Calculations on a (111) slab of In₂Rh₂O₇ [#227] (slab: large) with RPBE yield an adsorption energy of OH by RPBE of 0.66 eV, an adsorption energy of OOH by RPBE of 3.64 eV and an adsorption energy of OH less that of OOH by RPBE of -2.97 eV.

Calculations on KYTiSnO₆ [#14] with HSE06 yield a calculated least direct gap of 4.08 eV.

Calculations on α-Sr2CrO4 [I4/mmm] with r²SCAN+U yield a magnetic moment of 0.00 μB/atom.

Calculations on Y₄Mg₃S₉ [#141] (face: (0 0 1)) with r²SCAN yield a share of the equilibrium shape on {001} of 9 %.

Calculations on Cs₃Na₉(BO₃)₄ [#8] with r²SCAN yield a density of 3.57 g/cm³, an energy above competing phases of 13 meV/atom and a cohesive energy of 4.64 eV/atom.

With r²SCAN, we obtain for BaTi10Tc8Ge2 [P4/mmm] a bulk modulus of 108 GPa.

With r²SCAN, we obtain for ZrTiAl₆ [#123] a magnetic moment of 0.00 μB/atom.

With r²SCAN, we obtain for CsTa₃WSi₈N₁₆ [#187] a volume of 13.2 Å³/atom.

With r²SCAN+U, we obtain for MnTiO4 [Cmmm] a magnetic moment of 0.00 μB/atom.

Calculations on KCuSe [#194] with DD-r²SCANH with spin-orbit coupling yield an excess of the least direct gap over the band gap by DD-r2SCANH of 0.00 eV.

Calculations on Cs₄MgCl₆ [#167] with r²SCAN+rVV10 yield a volume of 34.3 Å³/atom.

Calculations on MoBe31C16 [I-43m] with r²SCAN yield a density of 2.78 g/cm³, a cohesive energy of 5.25 eV/atom and a states at Fermi level of 0.045 per eV per atom.

With r²SCAN, we obtain for HfTi2ZnGa6Al2 [Pmmm] a bulk modulus of 111 GPa.

Calculations on In₂GaAlO₆ [#2] with HSE06 yield a calculated band gap of 3.83 eV.

With r²SCAN, we obtain for CsTi₂₀N₂₄ [#164] a magnetic moment of 0.00 μB/atom.

With r²SCAN, we obtain for germanium nitride [#176] a formation energy of -0.11 eV/atom. Experimentally, Ge3N4 (phase not stated) has a formation enthalpy of -15.1 kcal/mol, or -0.0935 eV/atom (298 K).

Calculations on Cs₂KLuH₆ [#225] with r²SCAN yield a bulk modulus of 18 GPa.

With r²SCAN, we obtain for Ti₃CuC₂ [#194] a formation energy of -0.67 eV/atom.

With HSE06, we obtain for LuSiO2N [C2/c] a calculated least direct gap of 5.58 eV.

Calculations on a H interstitial in yttrium metaborate [#72] with r²SCAN, against HSE06's band edges yield a defect's donor level, below the conduction-band bottom of 3.38 eV, a defect's acceptor level, above the valence-band top of 3.55 eV, a defect's deepest level, from the nearer band edge of 3.38 eV and a formation energy of interstitial H⁺ at the valence-band top, from H2 gas of -1.53 eV.

With r²SCAN, we obtain for K₄MgCrMo₂O₁₂ [#147] a formation energy of -2.28 eV/atom.

With r²SCAN, we obtain for Ni₄GeAs [#11] a shear modulus of 20 GPa and a Young's modulus of 58 GPa.

Calculations on Cs2ScZr5N8 [P-3m1] with r²SCAN+rVV10 yield a magnetic moment of 0.00 μB/atom.

Calculations on a (100) slab of SmNi₄P₂ [#58] with RPBE (remark: relaxed again to a volume 10% larger than its try's) yield an adsorption energy of H by RPBE of -0.82 eV, an adsorption energy of CH3 by RPBE of -0.09 eV and an adsorption energy of H less that of CH3 by RPBE of -0.73 eV.